DFT results

* stannite-type CuZn2GaS4: the RPA on a reaction (on r2SCAN's orbitals) ΔE_RPA for loss of S(s) 1.28 eV per S atom
* ScAsS4 in P-1: the RPA on a reaction (on r2SCAN's orbitals) ΔE_RPA for loss of S(s) -0.45 eV per S atom
* CuHg2AlS4 in I-42m: the RPA on a reaction (on r2SCAN's orbitals) ΔE_RPA for loss of S(s) 0.31 eV per S atom